Computed values

formula	symmetry	system	theory	surface energy [J/m2]
Al3Si2 (010)	Pmma	-	r2SCAN meta-GGA	1.10
CoAl2 (311)	Fm-3m	no spin	r2SCAN meta-GGA	1.63